First-principles data

[r²SCAN] ZrCuTlSe₃ (space group Cmcm, orthorhombic): density = 6.84 g/cm^3, ΔE vs. competing phases = -19 meV per atom, E_coh = 4.24 eV/atom